Relaxed structures from a DFT study of the aqueous equilibrium [CeF2(H2O)6]²⁺ ⇌ [CeF2(OH)(H2O)4]⁺ + H2O + H⁺

They can include metastable forms and fragments. Learned potentials proposed many of the starting structures.

A dissolved species (1 Ce, 2 F, 11 H and 6 O atoms, charge +1, singlet), relaxed in B3LYP-D4 in a continuum of water:
20
pbc="F F F"
Ce 0.295 -0.074 -0.472
F 1.968 0.466 -1.663
F 0.226 -2.193 -0.641
O -0.369 -0.5 -2.926
O 2.389 -1.039 0.767
O -0.493 -0.539 1.904
O -2.198 -0.77 -0.588
O -0.758 1.73 -0.843
O 1.347 1.701 1.123
H -0.249 0.279 -3.493
H -1.316 -0.71 -2.98
H 3.043 -0.382 1.054
H 2.162 -1.537 1.569
H -0.347 0.189 2.531
H -1.434 -0.764 1.977
H -2.428 -1.599 -0.139
H -2.827 -0.11 -0.254
H -1.456 2.051 -0.247
H 1.7 1.378 1.968
H 0.744 2.424 1.354

A dissolved species (1 Ce, 2 F, 9 H and 5 O atoms, charge +1, singlet), relaxed in B3LYP-D4 in a continuum of water:
17
pbc="F F F"
Ce 0.026 -0.796 0.413
F -0.138 -2.89 0.18
F 1.797 -1.197 1.507
O 1.915 -0.748 -1.3
O -0.117 0.553 2.555
O -0.973 -0.718 -1.935
O -2.035 -0.812 0.88
O 0.253 1.642 -0.238
H 2.786 -0.486 -0.959
H 1.797 -0.249 -2.124
H -0.858 1.175 2.637
H 0.676 1.054 2.808
H -1.889 -0.397 -1.949
H -0.512 -0.22 -2.63
H -2.504 0.011 1.101
H 0.119 1.829 -1.181
H -0.341 2.247 0.236

A dissolved species (1 Ce, 2 F, 7 H and 4 O atoms, charge +1, singlet), relaxed in B3LYP-D4 in a continuum of water:
14
pbc="F F F"
Ce 0.67 -0.667 0.38
F 1.826 -2.184 -0.505
F 0.141 -1.523 2.225
O -1.044 1.024 1.073
O 0.456 0.773 -1.651
O 2.248 0.567 0.973
O -1.348 -1.678 -0.759
H -0.995 1.89 0.635
H -1.145 1.212 2.022
H -0.413 0.808 -2.086
H 0.755 1.695 -1.577
H 2.202 1.178 1.728
H -1.214 -1.985 -1.672
H -2.138 -1.112 -0.785

A dissolved species (1 Ce, 2 F, 13 H and 7 O atoms, charge +1, singlet), relaxed in B3LYP-D4 in a continuum of water:
23
pbc="F F F"
Ce -0.192 -0.086 -0.006
F -1.323 -1.768 0.66
F 1.885 0.183 -0.494
O -0.551 -1.351 -2.194
O 1.173 -2.457 -0.325
O 1.159 -0.54 2.139
O 0.239 1.585 -2.069
O 0.389 2.302 0.773
O -2.026 0.826 -0.582
O -1.396 0.712 2.242
H 0.103 -2.072 -2.162
H -0.341 -0.838 -2.991
H 2.125 -2.305 -0.212
H 0.938 -3.126 0.337
H 0.73 -1.1 2.806
H 2.005 -0.975 1.947
H -0.375 1.542 -2.819
H 1.113 1.385 -2.437
H -0.321 2.637 1.346
H 0.402 2.888 -0.001
H -2.089 1.677 -1.043
H -1.297 0.134 3.015
H -2.35 0.743 2.071

A dissolved species (1 Ce, 2 F, 5 H and 3 O atoms, charge +1, singlet), relaxed in B3LYP-D4 in a continuum of water:
11
pbc="F F F"
Ce 0.737 0.203 0.332
F 2.168 -1.215 0.878
F 0.282 1.707 1.702
O 1.928 1.3 -0.965
O -0.757 -0.151 -1.582
O -0.918 -1.216 1.568
H 1.832 2.259 -1.111
H -0.744 0.478 -2.323
H -1.692 -0.362 -1.417
H -1.821 -0.865 1.644
H -1.014 -2.138 1.274

A dissolved species (1 Ce, 2 F, 9 H and 5 O atoms, charge +1, singlet), relaxed in B3LYP-D4 in a continuum of water:
17
pbc="F F F"
Ce 0.744 -0.656 0.256
F 1.522 -0.42 2.206
F 1.282 -2.693 0.456
O 1.401 1.804 0.502
O -0.574 0.7 -1.487
O -1.233 0.304 1.522
O -1.261 -2.012 -0.481
O 2.18 -0.443 -1.265
H 1.155 2.215 1.347
H 1.003 2.365 -0.184
H -1.526 0.779 -1.314
H -0.505 0.351 -2.391
H -2.035 0.469 1.001
H -1.067 1.127 2.011
H -2.085 -1.527 -0.651
H -1.51 -2.771 0.071
H 2.51 0.407 -1.6

A dissolved species (1 Ce, 2 F, 11 H and 6 O atoms, charge +1, singlet), relaxed in B3LYP-D4 in a continuum of water:
20
pbc="F F F"
Ce -0.236 -0.213 -0.799
F 0.846 -0.218 -2.626
F -1.392 -1.87 -1.439
O -0.372 1.811 0.837
O 1.363 -2.283 -0.739
O 2.15 0.609 -0.272
O 0.216 -0.995 1.618
O -1.383 1.279 -1.78
O -2.42 -0.266 0.617
H -3.214 -0.483 0.104
H 0.265 1.827 1.568
H 1.156 -0.979 1.859
H 1.132 -2.908 -0.033
H -2.135 1.693 -1.325
H 2.677 0.801 -1.064
H 2.269 -2 -0.534
H -2.599 0.599 1.019
H -0.237 -0.483 2.307
H -0.295 2.676 0.404
H 2.207 1.407 0.278

A dissolved species (1 Ce, 2 F, 7 H and 4 O atoms, charge +1, singlet), relaxed in B3LYP-D4 in a continuum of water:
14
pbc="F F F"
Ce 0.779 -0.644 0.3
F 1.603 -1.647 -1.352
F 2.442 -0.194 1.507
O -0.003 -2.272 1.346
O 1.25 1.586 -0.805
O -0.867 0.789 1.524
O -1.158 -0.524 -1.304
H -0.956 -0.455 -2.253
H -1.087 1.65 1.131
H 1.371 2.34 -0.203
H -0.414 -3.039 0.91
H 0.57 1.865 -1.44
H -1.816 0.167 -1.123
H -1.716 0.38 1.761

A dissolved species (1 Ce, 2 F, 5 H and 3 O atoms, charge +1, singlet), relaxed in B3LYP-D4 in a continuum of water:
11
pbc="F F F"
Ce -0.23 -0.636 0.706
F 1.334 -1.471 1.813
F -1.712 -0.476 2.171
O -0.521 -2.121 -0.703
O -1.472 0.956 -0.74
O 1.47 1.094 0.228
H 0.176 -2.725 -1.015
H -1.547 1.881 -0.45
H -1.241 0.988 -1.684
H 1.331 1.656 -0.553
H 2.412 0.854 0.227

A dissolved species with 12 outer waters (1 Ce, 2 F, 35 H and 18 O atoms, charge +1, singlet), relaxed in B3LYP-D4 in a continuum of water:
56
pbc="F F F"
Ce 1.019 0.608 -1.479
F 1.589 2.142 -2.84
F 2.502 -0.575 -2.43
O -0.26 -0.206 -3.434
O 2.141 -0.47 0.496
O -1.302 1.714 1.65
O -0.347 -1.39 -0.684
O -0.831 1.618 -1.016
O 1.929 2.378 -0.01
H -1.225 -0.065 -3.321
H -0.116 -1.158 -3.687
H 2.844 0.01 1.003
H 1.533 -0.861 1.158
H -0.406 1.774 2.045
H -1.645 0.823 1.882
H -0.168 -1.539 0.274
H -1.336 -1.351 -0.745
H -1.043 1.657 -0.04
H 1.713 2.249 0.939
H 1.668 3.313 -0.235
O 0.187 -1.803 2.008
H 0.293 -2.78 1.893
H -0.771 -1.608 2.148
O 1.332 -0.363 4.059
H 0.926 -0.97 3.395
H 0.751 -0.404 4.832
O 3.954 0.947 1.968
H 4.335 0.429 2.694
H 3.242 1.475 2.382
O 0.216 -3.939 -1.499
H -0.636 -4.398 -1.57
H -0.017 -3.016 -1.228
O 1.209 4.887 -0.687
H 0.317 4.741 -1.095
H 1.048 5.45 0.085
O -1.141 4.176 -1.868
H -1.947 4.518 -1.454
H -1.077 3.23 -1.572
O 0.71 -4.388 1.303
H 0.578 -4.345 0.33
H 0.131 -5.106 1.603
O 0.34 -2.758 -4.079
H -0.288 -3.209 -4.663
H 0.338 -3.28 -3.245
O -2.368 -0.855 2.005
H -2.737 -1.031 1.108
H -3.088 -1.02 2.631
O 1.347 1.972 2.711
H 1.324 2.721 3.325
H 1.319 1.151 3.274
O -3.059 -1.306 -0.644
H -3.183 -0.628 -1.355
H -3.503 -2.11 -0.952
O -2.787 0.598 -2.523
H -3.398 1.248 -2.902
H -2.153 1.105 -1.945

A dissolved species with 12 outer waters (1 Ce, 2 F, 35 H and 18 O atoms, charge +1, singlet), relaxed in B3LYP-D4 in a continuum of water:
56
pbc="F F F"
Ce 0.751 -0.575 -0.448
F 2.415 0.039 -1.666
F 0.556 -2.726 -0.639
O 0.121 -0.97 -2.826
O 2.799 -1.606 0.576
O 0.185 -0.829 1.946
O -1.754 -1.347 -0.276
O -0.447 1.211 -0.798
O 1.986 1.377 0.853
H 0.251 -0.184 -3.422
H -0.825 -1.212 -2.946
H 3.504 -0.968 0.841
H 2.664 -2.218 1.346
H 0.232 0.007 2.468
H -0.63 -1.295 2.264
H -1.759 -2.241 0.101
H -2.356 -0.812 0.307
H -1.088 1.269 -1.546
H 1.509 1.564 1.696
H 1.861 2.193 0.316
O -2.177 1.461 -2.969
H -2.944 2.05 -2.92
H -2.535 0.546 -3.028
O 0.314 1.672 2.989
H 0.353 2.044 3.882
H -0.487 2.043 2.542
O 2.396 -3.376 2.611
H 1.544 -3.773 2.3
H 2.171 -2.913 3.433
O -2.106 -1.841 2.999
H -2.415 -2.723 2.741
H -2.696 -1.214 2.524
O 0.235 1.24 -4.397
H 0.961 1.758 -3.974
H -0.597 1.555 -3.987
O 1.138 3.387 -0.841
H 0.425 2.696 -0.878
H 0.721 4.198 -0.516
O -2.632 -1.24 -2.842
H -2.512 -1.394 -1.874
H -3.241 -1.919 -3.166
O -1.736 2.248 1.323
H -1.255 1.925 0.509
H -2.062 3.135 1.11
O 4.527 0.451 1.169
H 3.678 0.954 1.13
H 4.82 0.515 2.091
O -3.325 0.064 1.414
H -4.252 0.225 1.181
H -2.879 0.949 1.436
O 0.118 -4.375 1.445
H 0.204 -3.794 0.655
H -0.688 -4.072 1.889
O 2.402 2.374 -3.098
H 2.545 1.524 -2.629
H 2.01 2.941 -2.4

A dissolved species with 12 outer waters (1 Ce, 2 F, 31 H and 16 O atoms, charge +1, singlet), relaxed in B3LYP-D4 in a continuum of water:
50
pbc="F F F"
Ce 1.89 -0.098 2.583
F 3.989 0.098 2.795
F 1.388 -0.724 4.541
O -0.503 -0.491 1.891
O 2.03 0.425 0.183
O 1.312 1.917 2.692
O 1.981 -2.396 1.697
H -0.575 -0.741 0.956
H -1.141 0.267 2.011
H 1.785 -0.388 -0.336
H 1.377 1.139 -0.021
H 0.954 2.337 1.885
H 1.92 -2.381 0.707
H 1.167 -2.862 2.021
O -1.283 4.032 1.822
H -0.674 3.757 1.103
H -1.902 4.652 1.406
O -0.999 -2.661 -1.595
H -1.215 -3.412 -2.167
H -1.716 -2.61 -0.907
O -3.179 0.431 -0.383
H -2.862 0.885 0.43
H -2.424 0.456 -1.005
O -2.285 1.497 2.057
H -2.931 1.436 2.778
H -1.978 2.44 2.043
O 0.218 2.51 -0.038
H -0.645 2.075 -0.128
H 0.388 2.93 -0.922
O 0.819 3.508 -2.498
H 0.059 3.818 -3.014
H 1.091 2.666 -2.924
O 1.626 0.865 -3.182
H 0.748 0.525 -2.89
H 2.143 0.906 -2.361
O 2.837 -1.708 -3.386
H 2.427 -0.828 -3.53
H 2.489 -2.269 -4.096
O -0.813 0.05 -2.046
H -0.34 0.169 -1.208
H -0.929 -0.928 -2.089
O -2.929 -2.231 0.253
H -2.546 -2.264 1.143
H -3.074 -1.266 0.075
O -0.398 -3.203 2.754
H -0.689 -2.281 2.598
H -0.979 -3.747 2.201
O 1.599 -2.005 -0.941
H 0.678 -2.28 -1.159
H 2.09 -2.016 -1.798

A dissolved species with 12 outer waters (1 Ce, 2 F, 31 H and 16 O atoms, charge +1, singlet), relaxed in B3LYP-D4 in a continuum of water:
50
pbc="F F F"
Ce 2.099 -0.467 1.228
F 3.788 -1.671 0.811
F 1.53 -1.154 3.198
O -0.004 0.916 1.163
O 2.101 0.622 -0.996
O 3.234 1.152 1.917
O 0.789 -2.277 0.332
H -0.32 0.949 0.225
H -0.769 0.599 1.715
H 1.164 0.748 -1.284
H 2.475 1.549 -0.957
H 2.761 2.014 1.954
H 0.813 -2.416 -0.663
H -0.181 -2.246 0.569
O -0.688 -1.097 4.727
H 0.177 -1.119 4.258
H -0.554 -0.504 5.483
O -2.025 -0.093 2.618
H -2.81 0.429 2.841
H -1.635 -0.41 3.476
O -1.845 -2.134 0.797
H -2.031 -1.432 1.465
H -2.289 -2.957 1.112
O -0.566 0.974 -1.533
H -1.135 0.173 -1.662
H -1.151 1.77 -1.588
O -1.871 -1.378 -1.804
H -1.998 -1.683 -0.869
H -2.734 -1.454 -2.238
O 1.407 3.293 1.538
H 1.003 4.012 2.046
H 0.736 2.575 1.48
O -3.007 -4.49 1.619
H -3.464 -4.934 0.887
H -3.689 -4.383 2.301
O 0.602 -2.617 -2.296
H 1.215 -1.992 -2.757
H -0.284 -2.197 -2.332
O 2.349 -0.801 -3.443
H 1.696 -0.2 -3.873
H 2.526 -0.346 -2.595
O 0.314 0.921 -4.249
H 0.008 1.026 -3.321
H 0.616 1.803 -4.514
O 2.919 3.161 -0.756
H 2.36 3.378 0.026
H 2.586 3.72 -1.474
O -2.15 3.191 -1.66
H -1.733 3.925 -2.14
H -2.336 3.552 -0.779

A dissolved species with 12 outer waters (1 Ce, 2 F, 37 H and 19 O atoms, charge +1, singlet), relaxed in B3LYP-D4 in a continuum of water:
59
pbc="F F F"
Ce -0.706 0.957 -1.352
F -1.19 2.882 -2.09
F -0.412 0.49 -3.399
O -3.002 0.58 -2.407
O 1.669 0.357 -1.709
O 0.297 -0.336 0.799
O -1.412 -1.562 -1.131
O -2.094 1.306 0.363
O 0.777 2.584 -0.213
H -3.595 0.117 -1.786
H -2.97 0.008 -3.218
H 2.379 0.469 -1.025
H 1.772 -0.549 -2.1
H 0.763 0.327 1.384
H -0.39 -0.727 1.36
H -0.852 -2.059 -0.515
H -2.309 -1.525 -0.714
H -1.7 1.042 1.21
H 1.161 2.279 0.638
H 0.416 3.494 -0.043
O 1.821 -2.224 -2.595
H 1.78 -2.51 -1.652
H 0.944 -2.441 -2.974
O 1.807 -2.573 0.148
H 1.321 -3.344 0.526
H 1.272 -1.778 0.381
O -3.786 -0.789 -0.075
H -3.306 0.004 0.275
H -4.385 -1.092 0.623
O -0.545 2.85 3.559
H -1.214 3.163 2.905
H -1.044 2.307 4.187
O 3.668 0.777 0.083
H 3.859 -0.061 0.566
H 3.286 1.361 0.756
O 1.488 1.557 2.245
H 0.805 1.985 2.816
H 2.139 1.088 2.824
O 0.497 -4.792 1.129
H -0.342 -4.964 0.673
H 0.255 -4.73 2.067
O -0.266 5.027 0.297
H 0.256 5.515 0.952
H -1.056 4.695 0.79
O 3.957 -1.596 1.467
H 4.749 -2.151 1.408
H 3.227 -2.092 1.012
O -2.29 3.714 1.556
H -3.196 4.015 1.717
H -2.357 2.88 1.019
O 3.344 0.07 3.586
H 3.569 -0.605 2.902
H 2.994 -0.435 4.336
O -2.87 -1.028 -4.613
H -3.677 -1.544 -4.761
H -2.185 -1.688 -4.358
O -0.875 -2.688 -3.564
H -1.161 -2.382 -2.67
H -1.085 -3.634 -3.592

A dissolved species with 12 outer waters (1 Ce, 2 F, 37 H and 19 O atoms, charge +1, singlet), relaxed in B3LYP-D4 in a continuum of water:
59
pbc="F F F"
Ce 0.48 -0.666 -1.417
F 2.201 -0.247 -2.6
F 0.995 -2.723 -1.547
O -0.404 -1.559 -3.61
O 2.406 -0.875 0.21
O 0.048 1.073 0.404
O -2.051 -0.99 -1.031
O -0.257 1.061 -2.499
O 1.118 3.309 -1.921
H -1.097 -1.026 -4.027
H -0.685 -2.511 -3.692
H 2.422 -0.187 0.919
H 2.411 -1.758 0.653
H 0.861 1.299 0.93
H -0.421 1.908 0.175
H -2.048 -1.017 -0.058
H -2.538 -0.165 -1.285
H -1.21 1.262 -2.4
H 0.672 3.672 -1.141
H 0.607 2.483 -2.138
O -0.389 -1.696 0.924
H 0.165 -1.36 1.644
H -0.323 -2.679 0.973
O -2.181 -3.852 -1.184
H -2.265 -2.874 -1.177
H -3.074 -4.188 -1.012
O -1.392 0.692 2.762
H -0.945 0.699 1.882
H -1.862 -0.154 2.806
O 4.021 3.222 1.436
H 3.704 4.115 1.641
H 3.929 3.132 0.452
O 2.232 1.225 1.925
H 2.871 1.979 1.87
H 1.881 1.175 2.846
O 2.408 -3.448 1.218
H 2.55 -3.549 2.172
H 1.528 -3.843 1.052
O -1.122 -4.155 -3.695
H -1.809 -4.36 -4.347
H -1.579 -4.171 -2.819
O -1.705 3.152 -0.004
H -1.525 4.057 -0.297
H -2.133 3.226 0.889
O 3.682 2.727 -1.212
H 4.248 3.21 -1.833
H 2.753 2.938 -1.489
O -2.856 2.999 2.448
H -2.563 3.647 3.108
H -2.383 2.163 2.678
O 0.891 0.979 4.31
H 0.031 0.809 3.858
H 1.089 0.163 4.794
O -2.971 1.451 -1.701
H -3.798 1.773 -2.09
H -2.651 2.15 -1.078
O -0.286 -4.43 0.769
H -0.711 -4.911 1.495
H -0.972 -4.355 0.062
